{"compound": "bare Co(0001) surface relative to amorphous SiO2 with 4.1 OH nm⁻²", "system": "initial uptake of tricarbonyl(trimethylenemethane)ruthenium after the inhibitor ethanol (100 Pa; a full layer wherever it stays), precursor partial pressure 10 Pa", "method": "transition-state theory on rev-vdW-DF2//r2SCAN+rVV10 (no better than guessing on published processes)", "remark": "this method missed its lab check on sticking probabilities; first steps on ideal surfaces, not a film's selectivity; one patch of a glass that a learned potential made; the limits are for a further step that takes 1 s or no time; the reference surface relaxed to a lower form; the slab has a lower form; this approach missed its lab check on selectivity; uptake on Co(0001) is rough", "lower limit of the common logarithm of the Co(0001)-to-SiO2 uptake-rate ratio at 250 °C": -8.8, "lower limit of the common logarithm of the Co(0001)-to-SiO2 uptake-rate ratio at 350 °C": -7.4, "maximum log10 ratio of uptake rates, Co(0001) over SiO2, at 250 °C (upper bound)": -6.5, "maximum log10 ratio of uptake rates, Co(0001) over SiO2, at 350 °C (upper bound)": -3.3}